{"compound": "Ta9Cu", "space_group": "#65", "method": "r2SCAN", "density of states within about 0.2 eV of the Fermi energy [states/eV per atom]": 1.193}
{"compound": "Ge3Sn2S3Te2", "space_group": "Cm", "method": "PBEsol", "ΔEf [eV atom⁻¹]": -0.25}
{"compound": "CrPd4Au3", "space_group": "#139", "system": "spins ferromagnetic", "method": "r2SCAN-L", "ΔEf [eV atom⁻¹]": -0.10}
{"compound": "Ge7Si6C", "space_group": "#160", "method": "MS1", "density of states within about 0.4 eV of the Fermi energy [states/eV per atom]": 0.042}
{"compound": "molybdenum disulphide", "space_group": "#166", "method": "MS0", "density of states within about 0.2 eV of the Fermi energy [states/eV per atom]": 0.449, "average Fermi velocity [10⁵ m/s]": 3.534}
{"compound": "Al3B4P5As2", "space_group": "#44", "system": "-0.75% biaxial strain in the (010) plane", "method": "PBEsol", "volume per atom [Å^3/atom]": 15.4}
{"compound": "tungsten phosphide", "space_group": "#141", "method": "PBEsol", "ΔEf [eV atom⁻¹]": -0.12}
{"compound": "AlGeTaO6", "space_group": "#102", "system": "+3% uniaxial strain along [001], other dimensions held", "method": "BEEF-vdW", "electron band mass [mₑ]": 0.75}
{"compound": "silicon dioxide", "space_group": "#9", "system": "+4.5% shear strain between [010] and [001]", "method": "HSE06", "remark": "doubtful", "harmonic average of the effective mass of holes over crystal directions [mₑ]": 2.006}
{"compound": "Fe2Co2Ni", "space_group": "#160", "method": "EAM (force field)", "G_Hill [GPa]": 47.22, "VRH-averaged elastic modulus E [GPa]": 127.8, "elastic modulus C11 [GPa]": 256.1, "elastic modulus C12 [GPa]": 108.3, "elastic modulus C13 [GPa]": 76.44, "elastic modulus C33 [GPa]": 275.8}
{"compound": "Hf2Ir2CoNiAl2", "space_group": "P-4m2", "system": "+2% uniaxial strain along [100], other dimensions held", "method": "r2SCAN", "magnetic moment [μ_B/atom]": 0.15}
{"compound": "Si7C5Ge2", "space_group": "#160", "system": "at 1 GPa", "method": "BEEF-vdW", "density of states within about 0.4 eV of the Fermi energy [states/eV per atom]": 0.180}